{"compound": "monoclinic ordered Sr0.5Ca1.5IrAuIn4", "space_group": "Cm", "method": "HISS", "remark": "doubtful: it includes the strain energy of another functional's geometry", "energy relative to the composition-weighted average of Sr2IrAuIn4 and Ca2IrAuIn4 in their Amm2 forms [meV/atom]": -0.459}